| Crystal | Case | Method | Remark | Theoretical mean energy of the majority-spin Hf d level in the gap relative to the VBM [eV] | Theoretical bottom of the Hf d level in the majority-spin channel within the bandgap, relative to the valence band maximum [eV] | Theoretical upper band edge of the in-gap Hf d level (majority spin) above the VB edge [eV] | Filling of the majority-spin Hf d level in the gap [%] | Share on Hf of the majority-spin Hf d level in the gap [%] |
|---|---|---|---|---|---|---|---|---|
| GaAs (F-43m) at 6.25% Hf occupancy of the Ga site (1.4×10²¹ Hf atoms per cm³) | neutral dopants in a periodic supercell, undoped r2SCAN lattice parameters, without SOC | TASK on r2SCAN geometries | not checked against measurements | 1.73 | 1.49 | 1.90 | 49 | 64 |